1. Cu$_{2}$AgIr$_{3}$ (No. 156), lattice parameters set to Co$_{3}$AgCu$_{2}$ values: DFT-LDA density of electronic states g(E) within roughly 0.2 eV on either side of the Fermi level 0.691 states/eV per atom
2. SbB2NAs2 (Imm2): rev-vdW-DF2 density of electronic states g(E) within roughly 0.2 eV on either side of the Fermi level 0.244 states/eV per atom
3. AlGa$_{2}$N$_{2}$As (No. 156), lattice parameters set to Ga$_{2}$AlN$_{2}$P values: HSE06 hybrid DFT density of electronic states g(E) within roughly 0.2 eV on either side of the Fermi level 0.090 states/eV per atom
4. Hf$_{2}$CSe MAX phase: OFR2 density of electronic states g(E) within roughly 0.2 eV on either side of the Fermi level 0.171 states/eV per atom
5. InAgSr$_{6}$ (No. 139), uniaxial [110] strain of +1.5%: AM05 density of electronic states g(E) within roughly 0.2 eV on either side of the Fermi level 0.929 states/eV per atom
6. AgSr$_{5}$ (No. 123), (100)-plane biaxial strain: -1%: HSE06 hybrid DFT density of electronic states g(E) within roughly 0.2 eV on either side of the Fermi level 0.883 states/eV per atom, E$_{strained}$ − E$_{unstrained}$ 0.935 meV atom⁻¹, mean in-plane stress (negative in compression) -0.354 GPa
7. MoCo3SiGe3 (P1), at 5 GPa: r2SCAN meta-GGA density of electronic states g(E) within roughly 0.2 eV on either side of the Fermi level 0.749 states/eV per atom
8. Mn$_{2}$Sr$_{2}$OSe$_{2}$F$_{2}$ (No. 139), nonmagnetic calculation: BEEF-vdW density of electronic states g(E) within roughly 0.2 eV on either side of the Fermi level 0.859 states/eV per atom
9. Mo$_{4}$W$_{5}$Ta (No. 123): rSCAN (remark: doubtful) density of electronic states g(E) within roughly 0.2 eV on either side of the Fermi level 0.522 states/eV per atom
10. Ir$_{3}$FeMn$_{4}$ (No. 139): BLYP+SOC density of electronic states g(E) within roughly 0.2 eV on either side of the Fermi level 0.828 states/eV per atom, maximum spin magnetic moment on a single atom 2.921 μ_B, highest atom-resolved orbital moment m$_{L}$ in absolute value 0.084 μ_B
11. PbInRh$_{4}$La$_{4}$ (No. 12), lattice parameters set to La$_{4}$Rh$_{4}$InGa values: r2SCAN meta-GGA density of electronic states g(E) within roughly 0.2 eV on either side of the Fermi level 0.749 states/eV per atom
12. TiPtCo2 (P21/m): r2SCAN meta-GGA density of electronic states g(E) within roughly 0.2 eV on either side of the Fermi level 0.656 states/eV per atom, spin polarization P close to the Fermi level -28.82 %, maximum spin magnetic moment on a single atom 1.761 μ_B